Computed values

Compound, Space group, Case, Functional, Remark, Result
Zr3NbC4, R-3m, -, r²SCAN, -, Zr-projected mean phonon frequency 218 cm-1; Nb-projected mean phonon frequency 182 cm-1; C-projected mean phonon frequency 536 cm-1
MgBe2S3, Cc, at T = 300 K, r²SCAN, -, "κL ∥ a (within one 100 nm grain) 11 W/(m·K); lattice thermal conductivity along the b axis within a single 100 nm grain 10 W/(m·K); single-grain lattice thermal conductivity κl (c axis, 100 nm grain) 11 W/(m·K)"
Mg4Te3Se, R3m, -, r²SCAN+rVV10, -, highest phonon frequency ω_max 320 cm-1; maximum longitudinal phonon frequency at the Gamma point 320 cm-1; mean vibrational frequency 167 cm-1; Debye temperature from the mean phonon frequency 321 K; width of the largest phonon bandgap 68 cm-1; vibrational zero-point energy 31.1 meV atom⁻¹
MgCu4Sn, F-43m, holes, r²SCAN + spin-orbit coupling, "The undoped crystal's own electrons and holes change the coefficient by 10 μV/K or more up to 10²¹ per cm³ at 300 K, up to 10²¹ at 600 K and up to 10²¹ at 900 K, and the second set's often at heavier doping and lower temperature too. Those values hang on the overlap, and on giving electrons and holes the same relaxation time. r2SCAN can close a real gap. HSE06 gives these bands no gap", absolute Seebeck coefficient S(T = 300 K) at doping level N = 1e+18 cm⁻³ 6 μV/K; absolute Seebeck coefficient S(T = 300 K) at doping level N = 1e+19 cm⁻³ 6 μV/K; absolute Seebeck coefficient S(T = 300 K) at doping level N = 1e+20 cm⁻³ 6 μV/K; absolute Seebeck coefficient S(T = 300 K) at doping level N = 1e+21 cm⁻³ 8 μV/K